Simulation summary

ωB97X-D3(BJ) run on the gas-phase protolysis Ta(CH3O)Cl4 + CH3OH → Ta(CH3O)2Cl3 + HCl finished: reacting Ta-Cl bond length in reactant 1 = 2.28 angstrom, Mayer bond order of the reacting Ta-Cl bond in the first reactant = 1.17, Hirshfeld charge of Ta in the first reactant = 0.65 e, length of the hydrogen–oxygen bond that reacts in the second reactant = 0.96 angstrom, MBO(H–O) for the reacting bond in the second reactant = 0.98